Simulation summary

* C4H14Cl2N2S2Te [P-1]: r²SCAN+rVV10 mean Bader basin volume (C) 8.5 Å³, mean Bader basin volume (H) 4.8 Å³, mean Bader basin volume (N) 13.2 Å³, mean Bader basin volume (Te) 34.9 Å³, mean Bader basin volume (S) 28.4 Å³, mean Bader basin volume (Cl) 35.5 Å³
* Hf2MnIr [P4/mmm]: r2SCAN absorption of a small sphere in water (400 to 700 nm) 9.2 μm²/μm³, absorption of a small sphere in water (700 to 1350 nm) 4.6 μm²/μm³